Computed values

[Boltzmann equation in r²SCAN, with Zn's mass set to 24.3] triclinic ordered Cd0.5Zn0.5CO3 (P-1), temperature: 300, mass of: Zn, mass: 24.3: orientation-averaged phonon thermal conductivity at 300 K from the Boltzmann transport equation using r²SCAN and a modified mass for one element = 2.27 W m⁻¹ K⁻¹, lattice thermal conductivity along the most conductive direction at 300 K (BTE, r2SCAN, atomic mass of one element changed) = 2.47 W m⁻¹ K⁻¹, lattice thermal conductivity along the least conductive direction at 300 K (BTE, r2SCAN, one element's atomic mass modified) = 2.07 W m⁻¹ K⁻¹, lattice thermal conductivity anisotropy κ_max/κ_min at 300 K with one element's mass changed (BTE, r2SCAN) = 1.19, mean phonon thermal conductivity of the isotopically pure crystal at 300 K from the Boltzmann transport equation in r2SCAN, with the mass of one element altered = 2.28 W m⁻¹ K⁻¹, average frequency-normalised phonon broadening at 300 K from Boltzmann transport in r2SCAN with a modified mass for one element = 3.3 %
[Boltzmann equation in r²SCAN, with B's mass set to 69.7] cubic BAs (F-43m), temperature: 300, mass of: B, mass: 69.7: orientation-averaged phonon thermal conductivity at 300 K from the Boltzmann transport equation using r²SCAN and a modified mass for one element = 110.47 W m⁻¹ K⁻¹, lattice thermal conductivity along the most conductive direction at 300 K (BTE, r2SCAN, atomic mass of one element changed) = 110.47 W m⁻¹ K⁻¹, lattice thermal conductivity along the least conductive direction at 300 K (BTE, r2SCAN, one element's atomic mass modified) = 110.47 W m⁻¹ K⁻¹, lattice thermal conductivity anisotropy κ_max/κ_min at 300 K with one element's mass changed (BTE, r2SCAN) = 1.00, mean phonon thermal conductivity of the isotopically pure crystal at 300 K from the Boltzmann transport equation in r2SCAN, with the mass of one element altered = 154.94 W m⁻¹ K⁻¹, average frequency-normalised phonon broadening at 300 K from Boltzmann transport in r2SCAN with a modified mass for one element = 0.1 %
[Boltzmann equation in r²SCAN, with Pt's mass set to 73] beta-PtO2 (Pnnm), temperature: 300, grain: 20, mass of: Pt, mass: 73.0: orientation-averaged phonon thermal conductivity at 300 K from the Boltzmann transport equation using r²SCAN and a modified mass for one element = 90.74 W m⁻¹ K⁻¹, lattice thermal conductivity along the most conductive direction at 300 K (BTE, r2SCAN, atomic mass of one element changed) = 128.5 W m⁻¹ K⁻¹, lattice thermal conductivity along the least conductive direction at 300 K (BTE, r2SCAN, one element's atomic mass modified) = 70.66 W m⁻¹ K⁻¹, lattice thermal conductivity anisotropy κ_max/κ_min at 300 K with one element's mass changed (BTE, r2SCAN) = 1.82, mean phonon thermal conductivity of the isotopically pure crystal at 300 K from the Boltzmann transport equation in r2SCAN, with the mass of one element altered = 91.58 W m⁻¹ K⁻¹, average frequency-normalised phonon broadening at 300 K from Boltzmann transport in r2SCAN with a modified mass for one element = 0.4 %
[Boltzmann equation in r²SCAN, with Si's mass set to 72.6] monoclinic Li4TiSiO6 (Cm), temperature: 300, mass of: Si, mass: 72.6: orientation-averaged phonon thermal conductivity at 300 K from the Boltzmann transport equation using r²SCAN and a modified mass for one element = 9.33 W m⁻¹ K⁻¹, lattice thermal conductivity along the most conductive direction at 300 K (BTE, r2SCAN, atomic mass of one element changed) = 11.50 W m⁻¹ K⁻¹, lattice thermal conductivity along the least conductive direction at 300 K (BTE, r2SCAN, one element's atomic mass modified) = 8.17 W m⁻¹ K⁻¹, lattice thermal conductivity anisotropy κ_max/κ_min at 300 K with one element's mass changed (BTE, r2SCAN) = 1.41, mean phonon thermal conductivity of the isotopically pure crystal at 300 K from the Boltzmann transport equation in r2SCAN, with the mass of one element altered = 9.44 W m⁻¹ K⁻¹, average frequency-normalised phonon broadening at 300 K from Boltzmann transport in r2SCAN with a modified mass for one element = 1.7 %
[Boltzmann equation in r²SCAN, with Te's mass set to 79] hexagonal Sm2OTeF2 (P63/m), temperature: 300, mass of: Te, mass: 79.0: orientation-averaged phonon thermal conductivity at 300 K from the Boltzmann transport equation using r²SCAN and a modified mass for one element = 2.07 W m⁻¹ K⁻¹, lattice thermal conductivity along the most conductive direction at 300 K (BTE, r2SCAN, atomic mass of one element changed) = 3.35 W m⁻¹ K⁻¹, lattice thermal conductivity along the least conductive direction at 300 K (BTE, r2SCAN, one element's atomic mass modified) = 1.43 W m⁻¹ K⁻¹, lattice thermal conductivity anisotropy κ_max/κ_min at 300 K with one element's mass changed (BTE, r2SCAN) = 2.34, mean phonon thermal conductivity of the isotopically pure crystal at 300 K from the Boltzmann transport equation in r2SCAN, with the mass of one element altered = 2.09 W m⁻¹ K⁻¹, average frequency-normalised phonon broadening at 300 K from Boltzmann transport in r2SCAN with a modified mass for one element = 2.7 %
[Boltzmann equation in r²SCAN, with Y's mass set to 162.5] DyYO2Te (P21/c), temperature: 300, mass of: Y, mass: 162.5: orientation-averaged phonon thermal conductivity at 300 K from the Boltzmann transport equation using r²SCAN and a modified mass for one element = 5.21 W m⁻¹ K⁻¹, lattice thermal conductivity along the most conductive direction at 300 K (BTE, r2SCAN, atomic mass of one element changed) = 7.52 W m⁻¹ K⁻¹, lattice thermal conductivity along the least conductive direction at 300 K (BTE, r2SCAN, one element's atomic mass modified) = 1.72 W m⁻¹ K⁻¹, lattice thermal conductivity anisotropy κ_max/κ_min at 300 K with one element's mass changed (BTE, r2SCAN) = 4.36, mean phonon thermal conductivity of the isotopically pure crystal at 300 K from the Boltzmann transport equation in r2SCAN, with the mass of one element altered = 5.26 W m⁻¹ K⁻¹, average frequency-normalised phonon broadening at 300 K from Boltzmann transport in r2SCAN with a modified mass for one element = 1.4 %
[Boltzmann equation in r²SCAN, with Be's mass set to 24.3] orthorhombic BeRh2O4 (Pnma), temperature: 300, grain: 20, mass of: Be, mass: 24.3: orientation-averaged phonon thermal conductivity at 300 K from the Boltzmann transport equation using r²SCAN and a modified mass for one element = 66.20 W m⁻¹ K⁻¹, lattice thermal conductivity along the most conductive direction at 300 K (BTE, r2SCAN, atomic mass of one element changed) = 71.18 W m⁻¹ K⁻¹, lattice thermal conductivity along the least conductive direction at 300 K (BTE, r2SCAN, one element's atomic mass modified) = 60.72 W m⁻¹ K⁻¹, lattice thermal conductivity anisotropy κ_max/κ_min at 300 K with one element's mass changed (BTE, r2SCAN) = 1.17, mean phonon thermal conductivity of the isotopically pure crystal at 300 K from the Boltzmann transport equation in r2SCAN, with the mass of one element altered = 66.45 W m⁻¹ K⁻¹, average frequency-normalised phonon broadening at 300 K from Boltzmann transport in r2SCAN with a modified mass for one element = 0.4 %
[Boltzmann equation in r²SCAN, with Te's mass set to 79] TbAgTe2 (P212121), temperature: 300, mass of: Te, mass: 79.0: orientation-averaged phonon thermal conductivity at 300 K from the Boltzmann transport equation using r²SCAN and a modified mass for one element = 0.74 W m⁻¹ K⁻¹, lattice thermal conductivity along the most conductive direction at 300 K (BTE, r2SCAN, atomic mass of one element changed) = 0.77 W m⁻¹ K⁻¹, lattice thermal conductivity along the least conductive direction at 300 K (BTE, r2SCAN, one element's atomic mass modified) = 0.70 W m⁻¹ K⁻¹, lattice thermal conductivity anisotropy κ_max/κ_min at 300 K with one element's mass changed (BTE, r2SCAN) = 1.09, mean phonon thermal conductivity of the isotopically pure crystal at 300 K from the Boltzmann transport equation in r2SCAN, with the mass of one element altered = 0.75 W m⁻¹ K⁻¹, average frequency-normalised phonon broadening at 300 K from Boltzmann transport in r2SCAN with a modified mass for one element = 5.7 %
[Boltzmann equation in r²SCAN, with Ge's mass set to 232] orthorhombic Ge2ON2 (Cmc21), temperature: 300, mass of: Ge, mass: 232.0: orientation-averaged phonon thermal conductivity at 300 K from the Boltzmann transport equation using r²SCAN and a modified mass for one element = 39.80 W m⁻¹ K⁻¹, lattice thermal conductivity along the most conductive direction at 300 K (BTE, r2SCAN, atomic mass of one element changed) = 47.87 W m⁻¹ K⁻¹, lattice thermal conductivity along the least conductive direction at 300 K (BTE, r2SCAN, one element's atomic mass modified) = 28.96 W m⁻¹ K⁻¹, lattice thermal conductivity anisotropy κ_max/κ_min at 300 K with one element's mass changed (BTE, r2SCAN) = 1.65, mean phonon thermal conductivity of the isotopically pure crystal at 300 K from the Boltzmann transport equation in r2SCAN, with the mass of one element altered = 44.34 W m⁻¹ K⁻¹, average frequency-normalised phonon broadening at 300 K from Boltzmann transport in r2SCAN with a modified mass for one element = 1.3 %